Ni3Bi2S2 in C2/m | r2SCAN, from the optical spectrum | plasma energy of the free electrons 3.82 eV
SrThN$_2$ in R-3m, No. 166 | DFT-r2SCAN | electronic permittivity 6.90 | lowest optical vibration at Γ 85 cm⁻¹ | highest vibration at Γ, with the longitudinal shift 526 cm⁻¹